Calculated properties

We ran r2SCAN ΔSCF on an In atom (with a share of the trapped electrons; neighbours O at 2.08, 2.12, 2.13 and 2.22 Å; nearest metal In at 2.88 Å; 3.37 Å from the defect) at interstitial H (charge -1; as a hydroxyl; nearest metals In at 2.5 Å, Ga at 2.5 Å, Ga at 2.6 Å, Zn at 2.6 Å and In at 3.1 Å) in low-density a-InGaZnO4 model with ρ = 5.53 g·cm⁻³ (remark: not checked against measurements; a learned potential made the glass; metals trap two of the electrons, and in HSE06 such forms are almost never as stable as charge +1; includes a lasting rearrangement of the glass; without the cell's charged background, about 0.2 eV higher per unit of positive charge) and found that its core-level In 3d binding-energy shift (relative to its element's mean in the defect-free film) is -0.33 eV. When one NH3 molecule in SiO2 (amorphous, ordinary density, from bond switching) (at the diffusion-path bottleneck for a single cell, surrounding ring of 8 Si and 8 O, nearest atom of the undisturbed glass 1.9 Å from the centre, closest gas–glass pair N–Si at 2.04 Å) is calculated with r2SCAN+rVV10 (remark: the glass is a bond-switching model), the length of the hop over the barrier is 4.5 Å, the largest net move of an atom of the glass in the hop over the barrier is 0.4 Å, the barrier of that single hop from its shallower side (at coarser settings) is 0.70 eV and the barrier of that single hop from its deeper side (at coarser settings) is 0.83 eV.